DFT results

formula	symmetry	case	method	share of the heat-carrying phonons' scattering that is by four-phonon collisions in r2SCAN+U at 300 K [%]	free path beyond which half of the heat is carried at 300 K by the Boltzmann equation in r2SCAN+U [nm]
tungsten(IV) oxide (WO2)	Fm-3m	temperature: 300	r2SCAN+U	2	69.6